LDA gives the (10-11) surface of Ca2Y2Au3 (space group R-3m) (8.5 Å film) a surface energy per unit area of 1.20 J/m². PET-MAD-S 1.6 (machine-learned potential) predicts that Au3CuIn2Sn6 (space group P-3m1) has a heat of formation of -0.03 eV/atom. PBEsol gives a (010)-oriented Ga2SSeTe surface (space group Cm) (7.8 Å thick) an E_vac − E_VBM of 5.57 eV. r2SCAN+D3(BJ)-ATM gives the (100) surface of MgHg4STe4 (space group I-4m2) (6.8 Å film) an E_vac − E_VBM of 5.22 eV. r²SCAN predicts that a (100)-oriented BaZn2Si2 surface (space group I4/mmm) (8.9 Å thick) has a surface energy per unit area of 0.84 J/m². r²SCAN predicts that a Si_P center in hexagonal lanthanum(III) phosphate (1 of 6 replaced) has a lattice parameter a of 7.250 Å, a unit cell dimension c of 6.493 Å, an average distance from the dopant site to its 4 nearest neighbors of 1.619 Å and a change in average atomic volume of 0.774 %. PBEsol gives a Ru_Ga center in gallium monosulfide (space group R-3m) (1 of 14 replaced) a total magnetic moment per cell of 1 μ_B and a largest atomic spin magnetic moment of 0.699 μ_B. HISS gives a (010)-oriented Sc2IrCoGa4 surface (space group Amm2) (6.1 Å thick) (remark: doubtful: it includes the strain energy of another functional's geometry) a surface energy per unit area of 1.82 J/m². r2SCAN-L gives HfTiTe2 (space group P-62m) (remark: doubtful: it includes the strain energy of another functional's geometry) a mixing enthalpy with respect to P-6m2 TiTe and P-6m2 HfTe of 12.41 meV atom⁻¹. HSEsol predicts that the (001) surface of CsZnBr3 (space group C2/m) (5.8 Å film) has an E_vac − E_CBM of 1.91 eV. M08-SO predicts that P substituting for N in Ba3ZnN2O (space group P4/mmm) (1 in 8) has a calculated widest gap in the density of states around EF of 3.409 eV and a calculated highest occupied to lowest unoccupied eigenvalue gap of 3.409 eV. PBEsol predicts that a (311)-oriented L12 AuCu3 surface (6.7 Å thick) has a vacuum work function of 4.65 eV.